First-principles data

Calculations on NV⁻ in 3C-SiC with cap Ge+Ge at (0, +0.6, 0)% strain, 0.9% ¹³C and 4.7% ²⁹Si with VASP (HSE06) and PyCCE yield a nuclear spin memories per defect of 0.540, a Ramsey dephasing time of 2.47 µs and a T$_{2}$ of 1.44 ms.
With VASP (PBE) and PyCCE, we obtain for the diamond NV⁻ colour centre with strain components of (+1.5, −0.5, 0)% at a ¹³C concentration of 0.8% a nuclear spin memories per defect of 0.238, a Ramsey dephasing time of 3.05 µs and a T$_{2}$ of 1.23 ms.